First-principles data

According to HSE06, SmMoO4Cl in C2/m has a computed occupied-unoccupied gap of 3.229 eV and a maximum local spin moment of 4.892 μB.

According to HSE06, monoclinic HgMg2SSeTe in Cm has a directional harmonic mean hole mass ⟨1/m_h*⟩⁻¹ of 0.269 m0 and an energy of mixing ΔE_mix (reference states: HgMg2Se2Te and HgMg2S2Te, both in space group P3m1) of -1.505 meV atom⁻¹.

At the r2SCAN level, orthorhombic Ni5Ru3Si12 in C222 shows a crystal density of 5.899 g/cc, a mean nearest-neighbour (NN) spacing of 2.315 Å, a lattice parameter a of 7.711 Å, a b-axis lattice constant of 7.874 Å, a c lattice constant of 8.657 Å and an average distance between Ru and its 6 nearest neighbours of 2.427 Å.

According to MACE-MPA-0 (machine-learned potential), a (100)-oriented orthorhombic Ge2PbSr2 surface in Cmmm (4.0 Å thin film) has a surface energy σ of 0.59 J/m2.

At the r2SCAN level, a sulfur-on-phosphorus substitution (S_P) in tetragonal ordered GaP0.25As0.75 in P-4m2 (1/4 substitution) shows a substitution energy of 0.60 eV.

At the r2SCAN level, a (100)-oriented tetragonal CrN2Nb2Ta surface in P4/nmm (4.6 Å thin film) shows a surface energy σ of 2.94 J/m2.

According to HSE06, Ti2W5C3N4 in P3m1 has a ΔH_f of -0.50 eV per atom.

According to MACE-MPA-0 (machine-learned potential), monoclinic Ag2Ir4Ni in Cm has a bulk modulus of 229 GPa.

At the PBEsol level, Mn substituting for Cr in CrAl5 in C2/c (1 in 6) shows a lattice parameter a of 8.354 Å, a b-axis lattice constant of 4.824 Å, a c lattice constant of 9.028 Å, an average bond length at the dopant site (12 nearest neighbors) of 2.719 Å and a change in average atomic volume of -0.204 %.

At the PBEsol level, tetragonal NiRu2Sc3 in P4/mmm shows a C33 of 247.3 GPa, a C44 of 51.57 GPa, a Hill-averaged Poisson ratio of 0.304, a longitudinal acoustic velocity (polycrystalline average) of 5.710 km s⁻¹, a polycrystalline transverse sound velocity of 3.032 km s⁻¹ and a Debye temperature from elastic constants of 403.2 K.

According to HISS, a (11-20)-oriented rhombohedral AlAsInSb surface in R3m (4.3 Å thin film) has an ionization potential (IP) of 5.79 eV.

At the PBEsol level, orthorhombic AsCa2CdP in Cmc2_1 shows an atomic volume of 23.9 Å³ per atom.

According to PBEsol, a (001) film of Ba3Pd3Cu (about 15 Å thick (on the ordered crystal's own axes), with Au for the outermost Pd) has a WF of 2.45 eV.

At the PBEsol level, a neutral missing aluminum atom (v_Al) (site 2 of 7) in monoclinic Al7As2Sb5 in Cm (relative to the pure elements, supercell of 42 atoms) shows an energy of formation of 2.61 eV.

According to HISS, a (101)-oriented tetragonal Ga3Nb4V surface in I4/mcm (11.1 Å thin film) has a WF of 3.97 eV.

At the PBEsol level, a neutral native chromium interstitial (Cr_i) in trigonal C3Cr2Ta4 in P3m1 (36-atom host supercell) shows a mean density of states in a window of roughly ±0.4 eV centred on E_F of 0.493 states/eV per atom.